r²SCAN run on TiGaCl6 (titanium gallium chloride) [R3], sheet, 1 layer finished: electron affinity = 5.42 eV
GGA-PBEsol run on TaNbS2F4 [P4/mmm] finished: density of states within about 0.4 eV of the Fermi level = 0.457 states/eV per atom
PBEsol0 run on Cd3S2Se [Cm] finished: theoretical widest gap near the Fermi level = 2.643 eV, theoretical gap between filled and empty levels = 2.643 eV
PBEsol+D3(BJ) run on InGaSe2 (indium gallium selenide) [P3m1], sheet, 3 layers (remark: doubtful) finished: ionization energy = 5.16 eV
GGA-PBEsol run on WSiC2 [R3m], neutral vacancy on the Si sublattice, 28-atom cell finished: mean outward shift of the defect site's first shell of neighbours = 0.286 Å, largest shift of a host atom = 0.311 Å
HSE03 run on chalcopyrite CuAlSe2 [I-42d], (110) face, 7.9 Å film finished: theoretical smallest direct gap = 2.446 eV; vs experiment: bulk CuAlSe2 (I-42d): band gap = 2.7 eV
PBE+D3(BJ) run on BaSi6N8 [Imm2], substitutional C on the N site (site 1 of 3), 12.5% C finished: net spin moment of the cell = 1 μB, largest spin moment on one atom = 0.777 μB
GGA-PBE run on Ga2AlP3 [Imm2], (010) surface, 5.8 Å film finished: electron affinity = 5.11 eV
HSE06@PBE run on In4Se3S [C2/m], sheet, 2 layers finished: theoretical smallest direct gap = 1.875 eV
RPBE run on intermetallic NbCd3 [Pm-3m], (111) face, 12.2 Å film finished: work function = 3.90 eV
GGA-PBE run on Ir2PtNiSi4 (iridium platinum nickel silicide) [Pm], neutral vacancy on the Ir sublattice (site 2 of 2), 32-atom cell, from the pure elements finished: formation energy = 2.32 eV
AM05 run on Hf4NbN5 (hafnium niobium nitride) [R-3m], substitutional Ta on the Hf site (site 1 of 2), 25% Ta finished: density of states within about 0.4 eV of the Fermi level = 0.313 states/eV per atom
GGA-PBE run on fergusonite YNbO4, (010) face, 10.9 Å film (remark: doubtful: it includes the strain energy of another functional's geometry) finished: surface energy = 1.17 J/m2
PBE+D3(BJ) run on InAlS3 (indium aluminum sulfide) [Cc] (remark: doubtful: it includes the strain energy of another functional's geometry) finished: formation energy = -0.86 eV/atom
PBE+D3(BJ) run on TiSn2S6 [C2/m] (remark: doubtful: the gap is so narrow that the bands may be crossed or inverted) finished: theoretical band gap = 0.13 eV
LDA run on TaNbN2 (tantalum niobium nitride) [P-6m2], (11-20) face, 7.3 Å film (remark: doubtful: it includes the strain energy of another functional's geometry) finished: surface energy = 3.76 J/m2